Calculated properties

We ran DFT (r2SCAN) on tetragonal CrCu4S4 [I-42m] and found that its occupation n_3d per Cu atom is 9.7, its centroid of the occupied Cu 3d PDOS (EF = 0) is -2.65 eV, its occupation n_3d per Cr atom is 5.0, its centroid of the occupied Cr 3d PDOS (EF = 0) is -2.87 eV, its occupation n_3p per S atom is 4.8 and its centroid of the occupied S 3p PDOS (EF = 0) is -4.61 eV. We ran hybrid DFT (HSE06) on tetragonal Al2S8Zn5 [I-4m2] and found that its calculated electronic band gap is 3.55 eV. We ran r2SCAN+rVV10 shifted to the HSE06 gap on Ca2I3Cl [C2/m] and found that its threshold energy for direct absorption of 1 per micrometer is 5.31 eV, its calculated energy difference ΔE (absorption onset minus band gap) is 0.53 eV, its threshold energy for direct absorption of 10 per micrometer is 5.52 eV, its direct absorption coefficient at 589 nm is 0.00 per μm and its ideal solar cell efficiency η (thickness L = 0.5 μm, direct absorption) is 0.0 %. When monoclinic C13H11N3O5 [P21] is calculated with r2SCAN+rVV10, the C–C nearest-neighbor distance is 1.37 Å. When tetragonal Ag2GaMgTe4 [I-4] is calculated with r2SCAN+rVV10, the product of resistivity and electron mean free path along the least favourable axis is 31.6 ×10⁻¹⁶ Ω m². We ran DFT (r2SCAN) on Sr2CoGaN [P4/mmm] and found that its ε′(633 nm) is 0.58 and its imaginary part of the dielectric function at 633 nm is 8.2. We ran r2SCAN+rVV10 on triclinic C20H28CoN4O12 [P-1] and found that its cell volume per atom is 8.7 Å3/atom. We ran DFT (r2SCAN) on tetragonal LaNiPdSbSn [P4/nmm] and found that its perceptual lightness L* is 72, its CIE 1976 a* coordinate is -2, its yellowness (b*) is 6 and its CIELAB chroma C* is 6. We ran r2SCAN shifted to the HSE06 gap on rhombohedral BiO6Sr2Tm [R-3] and found that its real part of the refractive index at 589 nm with the electric field perpendicular to c is 2.03 and its refractive index for 589 nm light polarised parallel to the c-axis is 2.01. When CrFe5Rh6 [Immm] is calculated with DFT (r2SCAN), the m(Cr) is -3.31 Bohr magnetons. We ran DFT (r2SCAN) on orthorhombic Ca2NiRh2 [Immm] and found that its Drude plasma frequency is 4.56 eV, its vF,rms is 5.44 ×10⁵ m/s, its ρλ is 14.4 ×10⁻¹⁶ Ω m², its smallest principal plasma frequency is 1.51 eV, its maximum plasma energy ħω_p is 6.47 eV and its resistivity–mean free path product along the best axis is 7.18 ×10⁻¹⁶ Ω m². We ran DFT (r2SCAN) on triclinic CuO6WZn2 [P1] and found that its C45 is 2.4 GPa, its C46 is 15.2 GPa and its C56 is 5.8 GPa. We ran DFT (r2SCAN) on orthorhombic AsFeZr [Pnma] and found that its Vzz at the As nucleus is 6.56 ×10²¹ V/m², its asymmetry parameter of the electric field gradient at As is 0.13, its unsigned quadrupole coupling constant (QCC) of As is 49.3 MHz and its highest As NQR frequency is 24.7 MHz. We ran hybrid DFT (HSE06) on monoclinic Se2SrTe [Pm] and found that its calculated band-gap energy (incl. SOC) is 0.00 eV. We ran r2SCAN+rVV10 on NaPb2YBr8 [P2/m] and found that its electron effective mass for density of states calculations is 1.9 m_e, its effective conduction band density of states (300 K) is 6.5e+19 cm⁻³, its spacing of the two lowest CBs is 0.05 eV, its effective mass of a hole (m*h) is 1.3 m_e, its mh* (DOS) is 2.4 m_e and its valence-band effective DOS at 300 K is 9.1e+19 cm⁻³. We ran DFT (r2SCAN) on cubic AlSiW6 [Pm-3] and found that its ε2^inter(0.5 eV) is 41, its ε2^inter(0.75 eV) is 45, its ε2^inter(1 eV) is 37, its ε2^inter(1.25 eV) is 20, its ε2^inter(1.5 eV) is 19 and its ε2^inter(2 eV) is 27. When monoclinic BrCs4H2I [P2/m] is calculated with r2SCAN+rVV10, the unsigned quadrupole coupling constant (QCC) of Br is 19.3 MHz and the highest Br NQR frequency is 9.76 MHz. When tetragonal Cr2LiO8Y [I-4m2] is calculated with DFT (r2SCAN), the ⟨V_Bader⟩(Li) is 3.7 Å^3, the ⟨V_Bader⟩(Y) is 11.9 Å^3, the ⟨V_Bader⟩(Cr) is 6.9 Å^3 and the ⟨V_Bader⟩(O) is 15.4 Å^3. We ran DFT (r2SCAN) on rhombohedral AgAlAu4Zn2 [R-3m] and found that its ε2^inter(3 eV) is 6.1 and its ε2^inter(5 eV) is 3.6. We ran DFT (r2SCAN) on orthorhombic AlIr2NiTi3Zn2 [Amm2] and found that its m(Ni) is 0.17 Bohr magnetons. When monoclinic CsO7P2Ti [P21/c] is calculated with r2SCAN+U, the width of the fully spin-polarized energy window below the VBM is 2.48 eV and the E_CBM(opposite spin) − E_CBM is 0.66 eV. We ran r2SCAN + SOC on triclinic C4H4O3N2 [P-1] and found that its SOC-induced valence-band spin splitting is 0.00 meV, its linear spin-splitting coefficient for holes is 0.00 eV Å, its energy separation of the spin-split conduction bands is 0.00 meV and its spin-splitting strength α in the conduction band is 0.00 eV Å. When ZrTa2AlC2 [P63/mmc] is calculated with DFT (r2SCAN), the volume-normalised absorption cross-section of a small spherical particle in water over 400–700 nm is 12 μm²/μm³ and the volume-normalised absorption cross-section of a small spherical particle in water over 700–1350 nm is 4.4 μm²/μm³. When triclinic copper(II) metavanadate [P-1] is calculated with hybrid DFT (HSE06), the calculated minimum vertical gap between the valence and conduction bands is 3.73 eV.